Within DFT (r2SCAN), an O atom (neighbours Zn at 1.91 Å (which has 4 O), Zn at 2.00 Å (4 O), In at 2.15 Å (5 O), In at 2.27 Å (4 O); 2.49 Å from the defect) at an O vacancy with one H 3.9 Å away (charge 0; as H on metal; the missing O was bonded to 1 In and 3 Zn; the metals nearest to the vacant site are In at 1.9 Å, Zn at 1.9 Å, In at 2.4 Å, In at 2.6 Å and Zn at 3.2 Å) in a-InZnO (In:Zn = 1:2) (remark: not checked against measurements; a learned potential made the glass; it may ionize in a larger cell; this form is never the stable one in HSE06) is found to have an isotropic ¹⁷O hyperfine coupling of -63.3 MHz, a principal ¹⁷O hyperfine value (smallest in size) of -49.8 MHz, a principal ¹⁷O hyperfine value (middle in size) of -50.1 MHz and a principal ¹⁷O hyperfine value (largest in size) of -90.1 MHz. Within DFT (r2SCAN), an O atom (neighbours Ga at 1.86 Å (which has 4 O), Ga at 1.88 Å (4 O), Zn at 2.00 Å (3 O); 3.09 Å from the defect) at an O vacancy holding one H (charge 0; as H on metal; the missing O was bonded to 1 Ga and 2 Zn; nearest metals Zn at 1.8 Å, Ga at 1.9 Å, Zn at 2.0 Å, Zn at 2.7 Å and Zn at 3.3 Å) in amorphous InGaZnO4 (remark: not checked against measurements; a learned potential made the glass; it may ionize in a larger cell; this form is never the stable one in HSE06) is found to have an isotropic ¹⁷O hyperfine coupling of -32.6 MHz, a principal ¹⁷O hyperfine value (smallest in size) of -24.5 MHz, a principal ¹⁷O hyperfine value (middle in size) of -24.7 MHz and a principal ¹⁷O hyperfine value (largest in size) of -48.6 MHz. Within LAK on r²SCAN geometries, an O atom (neighbours Ga at 1.86 Å (which has 4 O), Ga at 1.98 Å (5 O), Zn at 2.02 Å (3 O); 2.98 Å from the defect) at an O vacancy holding one H (charge 0; as H on metal; the missing O was bonded to 1 Ga and 3 Zn; nearest metals Ga at 2.0 Å, Zn at 2.0 Å, Zn at 2.3 Å, Zn at 2.4 Å and Ga at 3.6 Å) in a-GaZnO (Ga:Zn = 1:2) (remark: not checked against measurements; a learned potential made the glass; this form is never the stable one in HSE06) is found to have an isotropic ¹⁷O hyperfine coupling of -53.5 MHz, a principal ¹⁷O hyperfine value (smallest in size) of -43.6 MHz, a principal ¹⁷O hyperfine value (middle in size) of -44.0 MHz and a principal ¹⁷O hyperfine value (largest in size) of -72.7 MHz. Within DFT (r2SCAN), an O atom (neighbours Ga at 1.84 Å (which has 4 O), Ga at 1.87 Å (4 O), Zn at 1.99 Å (3 O); 3.4 Å from the defect) at an O vacancy (charge +1; the missing O was bonded to 2 Ga and 2 Zn; nearest metals Zn at 1.8 Å, Zn at 1.8 Å, Ga at 2.1 Å, Ga at 2.4 Å and Ga at 3.5 Å) in a-GaZnO (Ga:Zn = 2:1) (remark: not checked against measurements; a learned potential made the glass; this form is never the stable one in HSE06) is found to have an isotropic ¹⁷O hyperfine coupling of -47.8 MHz, a principal ¹⁷O hyperfine value (smallest in size) of -40.3 MHz, a principal ¹⁷O hyperfine value (middle in size) of -40.6 MHz and a principal ¹⁷O hyperfine value (largest in size) of -62.3 MHz. An O atom (neighbours Ga at 1.83 Å (which has 4 O), Ga at 1.91 Å (5 O), Ga at 2.05 Å (5 O); 2.73 Å from the defect) at an O vacancy holding one H (charge 0; as H on metal; the missing O was bonded to 4 Ga; nearest metals Ga at 1.7 Å, Ga at 2.2 Å, Ga at 2.2 Å, Ga at 2.3 Å and Ga at 3.4 Å) in a-Ga₂O₃ was studied in LAK on r²SCAN geometries (remark: not checked against measurements; a learned potential made the glass; this form is never the stable one in HSE06), where its isotropic ¹⁷O hyperfine coupling equals -103 MHz, its principal ¹⁷O hyperfine value (smallest in size) equals -94.0 MHz, its principal ¹⁷O hyperfine value (middle in size) equals -94.0 MHz and its principal ¹⁷O hyperfine value (largest in size) equals -121 MHz. An O atom (neighbours Ga at 1.86 Å (which has 3 O), Ga at 1.86 Å (5 O), In at 2.17 Å (5 O); 2.96 Å from the defect) at an O vacancy with one H 2.5 Å away (charge 0; as H on metal; the missing O was bonded to 1 In and 3 Ga; the metals nearest to the vacant site are Ga at 1.8 Å, Ga at 2.0 Å, Ga at 2.3 Å, In at 2.6 Å and Ga at 3.2 Å) in a-InGaO (In:Ga = 1:2) was studied in DFT (r2SCAN) (remark: not checked against measurements; a learned potential made the glass; this form is never the stable one in HSE06), where its isotropic ¹⁷O hyperfine coupling equals -41.0 MHz, its principal ¹⁷O hyperfine value (smallest in size) equals -33.9 MHz, its principal ¹⁷O hyperfine value (middle in size) equals -34.1 MHz and its principal ¹⁷O hyperfine value (largest in size) equals -55.0 MHz. Within LAK on r²SCAN geometries, an O atom (neighbours Ga at 1.97 Å (which has 6 O), In at 2.10 Å (5 O), In at 2.11 Å (4 O); 3.18 Å from the defect) at an O vacancy with one H 3.1 Å away (charge 0; as H on metal; the missing O was bonded to 1 In, 1 Ga and 2 Zn; the metals nearest to the vacant site are Zn at 1.9 Å, In at 2.2 Å, In at 2.4 Å, Ga at 2.7 Å and Ga at 3.4 Å) in amorphous In-Ga-Zn oxide (In:Ga:Zn = 4:2:3) (remark: not checked against measurements; a learned potential made the glass; it may ionize in a larger cell; this form is never the stable one in HSE06) is found to have an isotropic ¹⁷O hyperfine coupling of -71.3 MHz, a principal ¹⁷O hyperfine value (smallest in size) of -61.6 MHz, a principal ¹⁷O hyperfine value (middle in size) of -61.8 MHz and a principal ¹⁷O hyperfine value (largest in size) of -90.4 MHz. Within LAK on r²SCAN geometries, an O atom (neighbours Ga at 1.85 Å (which has 5 O), Ga at 1.87 Å (5 O), Ga at 1.88 Å (3 O); 5.05 Å from the defect) at an O vacancy holding one H (charge 0; as H on metal; the missing O was bonded to 3 Ga; nearest metals Ga at 2.1 Å, Ga at 2.3 Å, Ga at 2.5 Å, Ga at 3.2 Å and In at 3.4 Å) in a-InGaO (In:Ga = 1:5) (remark: not checked against measurements; a learned potential made the glass; this form is never the stable one in HSE06) is found to have an isotropic ¹⁷O hyperfine coupling of -30.4 MHz, a principal ¹⁷O hyperfine value (smallest in size) of -20.0 MHz, a principal ¹⁷O hyperfine value (middle in size) of -20.2 MHz and a principal ¹⁷O hyperfine value (largest in size) of -51.1 MHz. Within LAK on r²SCAN geometries, an O atom (neighbours In at 2.13 Å (which has 5 O), In at 2.13 Å (6 O), In at 2.17 Å (4 O), Zn at 2.21 Å (5 O); 2.9 Å from the defect) at an O vacancy with one H 2.3 Å away (charge 0; as H on metal; the missing O was bonded to 3 In; the metals nearest to the vacant site are In at 1.9 Å, In at 2.1 Å, In at 2.2 Å, In at 2.9 Å and In at 3.3 Å) in a-InZnO (In:Zn = 5:1) (remark: not checked against measurements; a learned potential made the glass; it may ionize in a larger cell; this form is never the stable one in HSE06) is found to have an isotropic ¹⁷O hyperfine coupling of -43.0 MHz, a principal ¹⁷O hyperfine value (smallest in size) of -34.3 MHz, a principal ¹⁷O hyperfine value (middle in size) of -34.6 MHz and a principal ¹⁷O hyperfine value (largest in size) of -60.0 MHz. Within HSE06 on r²SCAN geometries, an O atom (neighbours Ga at 1.89 Å (which has 4 O), In at 2.23 Å (4 O), In at 2.26 Å (5 O), In at 2.46 Å (5 O); 3.45 Å from the defect) at an O vacancy holding one H (charge 0; as H on metal; the missing O was bonded to 2 In and 1 Ga; nearest metals Ga at 2.0 Å, In at 2.1 Å, In at 2.2 Å, In at 3.2 Å and Zn at 3.3 Å) in amorphous indium gallium zinc oxide with an atomic ratio of In:Ga:Zn = 1:2:1 (remark: not checked against measurements; a learned potential made the glass; it may ionize in a larger cell; this form is never the stable one in HSE06) is found to have an isotropic ¹⁷O hyperfine coupling of -189 MHz, a principal ¹⁷O hyperfine value (smallest in size) of -171 MHz, a principal ¹⁷O hyperfine value (middle in size) of -173 MHz and a principal ¹⁷O hyperfine value (largest in size) of -223 MHz. An O atom (neighbours Ga at 1.90 Å (which has 4 O), Zn at 1.94 Å (4 O), Ga at 2.13 Å (5 O), Ga at 2.30 Å (4 O); 2.84 Å from the defect) at an O vacancy with one H 2.7 Å away (charge 0; as H on metal; the missing O was bonded to 1 In, 1 Ga and 2 Zn; the metals nearest to the vacant site are Ga at 1.7 Å, In at 2.0 Å, Zn at 2.8 Å, Zn at 3.0 Å and Zn at 3.0 Å) in amorphous In-Ga-Zn oxide (In:Ga:Zn = 3:1:2) was studied in LAK on r²SCAN geometries (remark: not checked against measurements; a learned potential made the glass; it may ionize in a larger cell; this form is never the stable one in HSE06), where its isotropic ¹⁷O hyperfine coupling equals -37.0 MHz, its principal ¹⁷O hyperfine value (smallest in size) equals -26.0 MHz, its principal ¹⁷O hyperfine value (middle in size) equals -26.3 MHz and its principal ¹⁷O hyperfine value (largest in size) equals -58.8 MHz. Within DFT (r2SCAN), an O atom (neighbours Zn at 2.00 Å (which has 4 O), In at 2.12 Å (6 O), In at 2.13 Å (3 O), In at 2.25 Å (6 O); 3.93 Å from the defect) at an O vacancy holding one H (charge 0; as H on metal; the missing O was bonded to 2 In and 1 Zn; nearest metals Zn at 1.9 Å, In at 2.1 Å, In at 2.9 Å, In at 3.2 Å and In at 3.4 Å) in a-InZnO (In:Zn = 1:1) (remark: not checked against measurements; a learned potential made the glass; it may ionize in a larger cell; this form is never the stable one in HSE06) is found to have an isotropic ¹⁷O hyperfine coupling of -47.8 MHz, a principal ¹⁷O hyperfine value (smallest in size) of -39.3 MHz, a principal ¹⁷O hyperfine value (middle in size) of -39.6 MHz and a principal ¹⁷O hyperfine value (largest in size) of -64.4 MHz. An O atom (neighbours Zn at 1.98 Å (which has 5 O), Zn at 2.02 Å (4 O), Zn at 2.06 Å (4 O), In at 2.08 Å (3 O); 4.28 Å from the defect) at an O vacancy holding one H (charge 0; as H on metal; the missing O was bonded to 1 In and 2 Zn; nearest metals Zn at 1.6 Å, In at 2.1 Å, In at 2.5 Å, Ga at 3.0 Å and Zn at 3.0 Å) in amorphous indium gallium zinc oxide with an atomic ratio of In:Ga:Zn = 1:1:4 was studied in DFT (r2SCAN) (remark: not checked against measurements; a learned potential made the glass; this form is never the stable one in HSE06), where its isotropic ¹⁷O hyperfine coupling equals -43.4 MHz, its principal ¹⁷O hyperfine value (smallest in size) equals -30.3 MHz, its principal ¹⁷O hyperfine value (middle in size) equals -30.7 MHz and its principal ¹⁷O hyperfine value (largest in size) equals -69.2 MHz. Within LAK on r²SCAN geometries, an O atom (neighbours In at 2.06 Å (which has 6 O), In at 2.07 Å (6 O), In at 2.14 Å (4 O); 3.14 Å from the defect) at an O vacancy with one H 3.4 Å away (charge 0; as H on metal; the missing O was bonded to 2 In and 1 Ga; the metals nearest to the vacant site are In at 2.0 Å, In at 2.1 Å, In at 3.4 Å, In at 3.5 Å and In at 3.7 Å) in a-InGaO (In:Ga = 3:1) (remark: not checked against measurements; a learned potential made the glass; this form is never the stable one in HSE06) is found to have an isotropic ¹⁷O hyperfine coupling of -61.1 MHz, a principal ¹⁷O hyperfine value (smallest in size) of -46.6 MHz, a principal ¹⁷O hyperfine value (middle in size) of -47.0 MHz and a principal ¹⁷O hyperfine value (largest in size) of -89.8 MHz. Within HSE06 on r²SCAN geometries, an O atom (neighbours Zn at 1.91 Å (which has 4 O), Zn at 2.06 Å (4 O), Zn at 2.07 Å (4 O), In at 2.14 Å (2 O); 3.1 Å from the defect) at an O vacancy holding one H (charge 0; as H on metal; the missing O was bonded to 2 In and 2 Zn; nearest metals In at 1.6 Å, In at 2.1 Å, Zn at 2.3 Å, Zn at 3.1 Å and Zn at 3.5 Å) in amorphous In-Ga-Zn oxide (In:Ga:Zn = 5:1:6) (remark: not checked against measurements; a learned potential made the glass; it may ionize in a larger cell; this form is never the stable one in HSE06) is found to have an isotropic ¹⁷O hyperfine coupling of -50.4 MHz, a principal ¹⁷O hyperfine value (smallest in size) of -39.3 MHz, a principal ¹⁷O hyperfine value (middle in size) of -39.5 MHz and a principal ¹⁷O hyperfine value (largest in size) of -72.4 MHz. Within LAK on r²SCAN geometries, an O atom (neighbours Ga at 1.90 Å (which has 4 O), In at 2.13 Å (5 O), In at 2.29 Å (6 O); 2.23 Å from the defect) at an O vacancy (charge +1; the missing O was bonded to 2 In and 1 Ga; nearest metals In at 2.0 Å, Ga at 2.0 Å, In at 2.0 Å, In at 3.5 Å and In at 3.9 Å) in a-InGaO (In:Ga = 2:1) (remark: not checked against measurements; a learned potential made the glass; the structure isn't a minimum in HSE06; it may ionize in a larger cell; this form is never the stable one in HSE06) is found to have an isotropic ¹⁷O hyperfine coupling of -48.5 MHz, a principal ¹⁷O hyperfine value (smallest in size) of -39.7 MHz, a principal ¹⁷O hyperfine value (middle in size) of -39.9 MHz and a principal ¹⁷O hyperfine value (largest in size) of -66.0 MHz. Within LAK on r²SCAN geometries, an O atom (neighbours Zn at 2.08 Å (which has 4 O), In at 2.08 Å (5 O), In at 2.15 Å (4 O), In at 2.25 Å (5 O); 3.57 Å from the defect) at an O vacancy holding one H (charge 0; as H on metal; the missing O was bonded to 1 In and 3 Zn; nearest metals Zn at 1.9 Å, Zn at 2.2 Å, Zn at 2.2 Å, In at 2.7 Å and Zn at 3.1 Å) in a-InZnO (In:Zn = 1:5) (remark: not checked against measurements; a learned potential made the glass; it may ionize in a larger cell; this form is never the stable one in HSE06) is found to have an isotropic ¹⁷O hyperfine coupling of -60.2 MHz, a principal ¹⁷O hyperfine value (smallest in size) of -48.8 MHz, a principal ¹⁷O hyperfine value (middle in size) of -48.9 MHz and a principal ¹⁷O hyperfine value (largest in size) of -82.8 MHz. An O atom (neighbours Ga at 1.86 Å (which has 4 O), Ga at 1.89 Å (3 O), Zn at 1.91 Å (4 O); 3.02 Å from the defect) at an O vacancy holding one H (charge 0; as H on metal; the missing O was bonded to 1 In, 1 Ga and 1 Zn; nearest metals In at 2.0 Å, Zn at 2.2 Å, Ga at 2.4 Å, Zn at 3.1 Å and Zn at 3.2 Å) in amorphous indium gallium zinc oxide with an atomic ratio of In:Ga:Zn = 1:1:2 was studied in HSE06 on r²SCAN geometries (remark: not checked against measurements; a learned potential made the glass; it may ionize in a larger cell; this form is never the stable one in HSE06), where its isotropic ¹⁷O hyperfine coupling equals -56.8 MHz, its principal ¹⁷O hyperfine value (smallest in size) equals -49.2 MHz, its principal ¹⁷O hyperfine value (middle in size) equals -49.6 MHz and its principal ¹⁷O hyperfine value (largest in size) equals -71.7 MHz. An O atom (neighbours Ga at 1.83 Å (which has 4 O), Zn at 1.97 Å (4 O), In at 2.10 Å (4 O); 3.11 Å from the defect) at an O vacancy holding one H (charge 0; as H on metal; the missing O was bonded to 1 In and 2 Ga; nearest metals Ga at 1.8 Å, Ga at 2.0 Å, In at 2.4 Å, Zn at 3.3 Å and In at 3.6 Å) in amorphous indium gallium zinc oxide with an atomic ratio of In:Ga:Zn = 1:3:2 was studied in DFT (r2SCAN) (remark: not checked against measurements; a learned potential made the glass; this form is never the stable one in HSE06), where its isotropic ¹⁷O hyperfine coupling equals -69.3 MHz, its principal ¹⁷O hyperfine value (smallest in size) equals -57.0 MHz, its principal ¹⁷O hyperfine value (middle in size) equals -57.1 MHz and its principal ¹⁷O hyperfine value (largest in size) equals -93.8 MHz. An O atom (neighbours Zn at 1.95 Å (which has 4 O), Zn at 1.96 Å (3 O), Zn at 2.00 Å (3 O), Zn at 2.02 Å (4 O); 2.86 Å from the defect) at an O vacancy holding one H (charge 0; as H on metal; the missing O was bonded to 5 Zn; nearest metals Zn at 2.0 Å, Zn at 2.2 Å, Zn at 2.2 Å, Zn at 2.4 Å and Zn at 2.5 Å) in a-GaZnO (Ga:Zn = 1:5) was studied in DFT (r2SCAN) (remark: not checked against measurements; a learned potential made the glass; it may ionize in a larger cell; this form is never the stable one in HSE06), where its isotropic ¹⁷O hyperfine coupling equals -81.0 MHz, its principal ¹⁷O hyperfine value (smallest in size) equals -76.0 MHz, its principal ¹⁷O hyperfine value (middle in size) equals -76.0 MHz and its principal ¹⁷O hyperfine value (largest in size) equals -92.0 MHz. An O atom (neighbours Ga at 1.83 Å (which has 3 O), Zn at 1.99 Å (4 O), In at 2.18 Å (6 O); 3.35 Å from the defect) at an O vacancy with one H 3.2 Å away (charge 0; as H on metal; the missing O was bonded to 2 Ga and 1 Zn; the metals nearest to the vacant site are Ga at 1.8 Å, In at 1.9 Å, Zn at 1.9 Å, Ga at 3.2 Å and Ga at 3.3 Å) in amorphous indium gallium zinc oxide with an atomic ratio of In:Ga:Zn = 2:1:1 was studied in HSE06 on r²SCAN geometries (remark: not checked against measurements; a learned potential made the glass; this form is never the stable one in HSE06), where its isotropic ¹⁷O hyperfine coupling equals -38.9 MHz, its principal ¹⁷O hyperfine value (smallest in size) equals -26.4 MHz, its principal ¹⁷O hyperfine value (middle in size) equals -26.8 MHz and its principal ¹⁷O hyperfine value (largest in size) equals -63.6 MHz. An O atom (neighbours Ga at 1.84 Å (which has 4 O), Ga at 1.92 Å (5 O), In at 2.15 Å (4 O); 5.39 Å from the defect) at an O vacancy holding one H (charge 0; as H on metal; the missing O was bonded to 3 Ga and 1 Zn; nearest metals Ga at 1.7 Å, Ga at 1.9 Å, Ga at 2.5 Å, Zn at 2.7 Å and Ga at 3.6 Å) in amorphous indium gallium zinc oxide with an atomic ratio of In:Ga:Zn = 1:4:1 was studied in HSE06 on r²SCAN geometries (remark: not checked against measurements; a learned potential made the glass; it may ionize in a larger cell; this form is never the stable one in HSE06), where its isotropic ¹⁷O hyperfine coupling equals -92.0 MHz, its principal ¹⁷O hyperfine value (smallest in size) equals -75.0 MHz, its principal ¹⁷O hyperfine value (middle in size) equals -75.0 MHz and its principal ¹⁷O hyperfine value (largest in size) equals -126 MHz.